{"formula": "La10In3As3", "sg": "P-62m", "xc": "r²SCAN", "ΔHf [eV/atom]": -0.9}
{"formula": "TlTiF4", "sg": "C2/c", "xc": "r2SCAN+U", "electron DOS effective mass [m_0]": 9.9, "effective DOS Nc (T = 300 K) [cm⁻³]": 7.8e+20, "energy of the next same-spin conduction band above the lowest conduction band [eV]": 0.00, "hole effective mass mh* [m_0]": 25, "hole density-of-states effective mass [m_0]": 18, "effective density of states at the valence band edge at 300 K [cm⁻³]": 1.9e+21}
{"formula": "K₃NS₂O₆·H₂O", "sg": "#2", "xc": "r²SCAN", "elastic modulus c24 [GPa]": -2.2, "elastic modulus c25 [GPa]": -1.8, "elastic modulus c26 [GPa]": 0.7, "elastic modulus c34 [GPa]": 3.3, "elastic modulus c35 [GPa]": -6.6, "elastic modulus c36 [GPa]": 3.2}
{"formula": "Cr₂KRb₃Cl₉", "sg": "#164", "xc": "r2SCAN+U+rVV10", "closest Cr–Cl contact distance [Å]": 2.35, "closest K–Cl contact distance [Å]": 2.91, "closest Rb–Cl contact distance [Å]": 3.50}
{"formula": "BiLaO₃", "sg": "#62", "xc": "r2SCAN+SOC", "Eg (r2SCAN+SOC) [eV]": 2.90}
{"formula": "Ni₄LaBaSi₂", "sg": "#187", "xc": "r²SCAN", "Re(ε) at 633 nm": -2.7, "imaginary part of the dielectric function at 633 nm": 14}
{"formula": "Zn₄Ba₄N", "sg": "#139", "xc": "r²SCAN", "modulus of elasticity in shear [GPa]": 14.0, "elastic modulus [GPa]": 35.6, "ν": 0.27, "volumetric mass density [g/cm³]": 5.04, "modulus of hydrostatic compression [GPa]": 25.5, "Ranganathan–Ostoja-Starzewski anisotropy index": 0.14}
{"formula": "CaCoPdGe2", "sg": "I-4m2", "xc": "r²SCAN", "magnetic moment per atom [μ_B/atom]": 0.0}
{"formula": "MnNaFr₂H₆", "sg": "#164", "xc": "r²SCAN", "E_hull [meV atom⁻¹]": 4, "volumetric mass density [g/cm³]": 4.51, "energy of formation including the spin-orbit interaction [eV/atom]": -0.201}
{"formula": "beta-Sn", "sg": "#141", "xc": "r²SCAN", "mean Bader charge on tin atoms [e]": 0.00}
{"formula": "Ni₄Y₃Ca₃", "sg": "#38", "xc": "r²SCAN", "Re(ε) at 633 nm": -4.2, "imaginary part of the dielectric function at 633 nm": 16}
{"formula": "La₄SbTe₂S", "sg": "#10", "xc": "r2SCAN+rVV10", "ΔHf [eV/atom]": -1.9}
{"formula": "RuGe", "sg": "#221", "xc": "r²SCAN", "PDOS(EF) of ruthenium 4d orbitals per eV per atom of Ru": 0.20, "PDOS(EF) of germanium 4s orbitals per eV per atom of Ge": 0.055, "PDOS(EF) of germanium 4p orbitals per eV per atom of Ge": 0.077}
{"formula": "In₅Au₃Ba₂", "sg": "#72", "xc": "r²SCAN", "plasma frequency [eV]": 3.84, "rms Fermi velocity ⟨v_F²⟩^(1/2) [×10⁵ m/s]": 5.54, "resistivity–mean free path product (ρλ) [×10⁻¹⁶ Ω m²]": 20.2, "minimum plasma energy ħω_p [eV]": 3.32, "maximum plasma frequency [eV]": 4.10, "product of bulk resistivity and mean free path (ρ0λ) along the optimal axis [×10⁻¹⁶ Ω m²]": 16.5}
{"formula": "AlAg₃Y₄", "sg": "#123", "xc": "r²SCAN", "4d-projected electron count per Y site in the occupied bands": 2.1, "centre of gravity of the occupied Y 4d states with respect to the Fermi energy [eV]": -1.95, "4d-projected electron count per Ag site in the occupied bands": 9.7, "centre of gravity of the occupied Ag 4d states with respect to the Fermi energy [eV]": -5.25, "3p-projected electron count per Al site in the occupied bands": 2.3, "centre of gravity of the occupied Al 3p states with respect to the Fermi energy [eV]": -2.03}
{"formula": "Na2YNpTe4", "sg": "P2/m", "xc": "r2SCAN+rVV10", "yttrium electric field gradient (Vzz) [×10²¹ V/m²]": -0.23, "electric field gradient asymmetry η at the yttrium nucleus": 0.71}